Computed values

According to r2SCAN+D3(BJ), monoclinic ordered NbMo₀.₅W₀.₅Se₄ (Pm, monoclinic) has a volume of 21.1 Å3/atom.

According to DFT (PBEsol), a 2D sheet of ordered HfSTe₀.₇₅Se₀.₂₅ has an E_vac − EF of 4.94 eV.

According to DFT-LDA, Sc substituting for Zr (7-fold site) in Zr5InPb3 (P63/mcm) (1 in 20) has a N(E) within ~0.4 eV of EF of 0.743 states/eV per atom.

According to DFT-LDA, a neutral P interstitial in InAl3P4 (P-4m2) (64-atom cell, from the pure elements) (remark: doubtful: it includes the strain energy of another functional's geometry) has a defect formation energy of 2.85 eV.